Q: What does DFT-r2SCAN give for Ta4N5 [I4/m]?
A: The average Bader charge of Ta is 2.19 e and the average Bader charge of N is -1.75 e.

Q: What does r²SCAN+rVV10 give for non-polar orthorhombic (Pbcn) Hf0.5Zr0.5O2 with Ta on 6.25% of the cation sites and N on 3.12% of the anion sites (stress-free, one quasi-random Hf15Zr15Ta2O62N2 cell)?
A: The average Bader charge of Ta is 2.92 e, the average Bader charge of Hf is 2.73 e, the average Bader charge of Zr is 2.70 e, the average Bader charge of O is -1.36 e and the average Bader charge of N is -1.62 e.